Computed values

With HISS + transition-state theory with r2SCAN prefactors, we obtain for V_O + 2H defect complex in low-density amorphous InGaZnO4 (5.53 g cm⁻³) (average over sites) (remark: a learned potential made the glass; not checked against measurements) a log10(Γ/s⁻¹) of the minimum-barrier 2 H(metal) → H(metal) + hydroxyl transition, q = 0, T = 100 °C of -11.6, a log10(Γ/s⁻¹) of the minimum-barrier 2 H(metal) → H(metal) + hydroxyl transition, q = 0, T = 250 °C of -4.6 and a log10(Γ/s⁻¹) of the minimum-barrier 2 H(metal) → H(metal) + hydroxyl transition, q = 0, T = 400 °C of -0.5.
With HISS + transition-state theory with r2SCAN prefactors, we obtain for H interstitial in amorphous In-Ga-Zn-O (In:Ga:Zn = 1:1:2) (average over sites) (remark: a learned potential made the glass; not checked against measurements) a log10 of the intersite proton jump rate in Hz at 100 °C, lowest-barrier hop between O sites, charge state +1 of 3.4, a log10 of the intersite proton jump rate in Hz at 250 °C, lowest-barrier hop between O sites, charge state +1 of 6.2 and a log10 of the intersite proton jump rate in Hz at 400 °C, lowest-barrier hop between O sites, charge state +1 of 7.6.
Calculations on an interstitial H2 molecule in amorphous Ga-Zn oxide (Ga:Zn = 1:2) (mean over sites beside voids) with DD-PBE0 + transition-state theory with r2SCAN prefactors (remark: a learned potential made the glass; not checked against measurements) yield a log10 of the per-second rate of H2 relocation over the lowest barrier, 0 charge state, 100 °C of 0.2, a log10 of the per-second rate of H2 relocation over the lowest barrier, 0 charge state, 250 °C of 3.6 and a log10 of the per-second rate of H2 relocation over the lowest barrier, 0 charge state, 400 °C of 5.5.
Calculations on interstitial H in amorphous In-Zn oxide (In:Zn = 2:1) (mean over sites) with HISS + transition-state theory with r2SCAN prefactors (remark: a learned potential made the glass; not checked against measurements) yield a log10 of the intersite proton jump rate in Hz at 100 °C, lowest-barrier hop between O sites, charge state +1 of 3.5, a log10 of the intersite proton jump rate in Hz at 250 °C, lowest-barrier hop between O sites, charge state +1 of 6.2 and a log10 of the intersite proton jump rate in Hz at 400 °C, lowest-barrier hop between O sites, charge state +1 of 7.6.
Calculations on H_O (one H on an O site) in amorphous In-Ga-Zn oxide with In:Ga:Zn = 1:2:1 (average over sites) with HSE06 (relaxed in HSE06) + transition-state theory with r2SCAN prefactors (remark: a learned potential made the glass; not checked against measurements; in r2SCAN it would probably ionise first at some sites) yield an order of magnitude (log10) of the per-second rate of the lowest-barrier hop from H on metal to hydroxyl at 100 °C, charge +1 of -2.9, an order of magnitude (log10) of the per-second rate of the lowest-barrier hop from H on metal to hydroxyl at 250 °C, charge +1 of 1.7 and an order of magnitude (log10) of the per-second rate of the lowest-barrier hop from H on metal to hydroxyl at 400 °C, charge +1 of 4.3.